Calculated properties

cubic diamond (C), -1% biaxial strain in the (001) plane | MACE-MPA-0 (machine-learned potential) | strain-induced change in total energy: 3.033 meV atom⁻¹ | direction-averaged in-plane stress σ$_{ip}$ (positive for tension): -8.682 GPa
monoclinic WO$_3$ (P2$_1$/c, no. 14), +1.6% biaxial strain in the (001) plane | GGA-PBEsol | strain-induced change in total energy: 2.031 meV atom⁻¹ | direction-averaged in-plane stress σ$_{ip}$ (positive for tension): 1.275 GPa